DFT results

monoclinic VNaO2 (C2/m, no. 12); r2SCAN+U; mean Bader effective charge QB of Na 0.86 e; mean Bader effective charge QB of V 1.90 e; mean Bader effective charge QB of O -1.38 e